r²SCAN+U gives WO3 in P6 a density ρ of 6.80 g cm⁻³ and an energy above the lowest-energy combination of other phases of 6 meV per atom. When WO3 (P21/c) is measured, the density is 7.16 g/cm³.

r²SCAN gives Ra4Sn in P4/nbm a density ρ of 5.41 g cm⁻³ and a cohesive energy of the solid of 2.07 eV/atom.

r²SCAN+rVV10 gives K2Nd3Te2Se2S in R3m a density ρ of 5.10 g cm⁻³, an energy above the lowest-energy combination of other phases of 37 meV per atom and a DOS(E_F) of 0.15 per eV per atom.

r²SCAN gives NaMg5CdInO8 in Immm a density ρ of 4.93 g cm⁻³, an energy above the lowest-energy combination of other phases of 92 meV per atom and a cohesive energy of the solid of 4.64 eV/atom.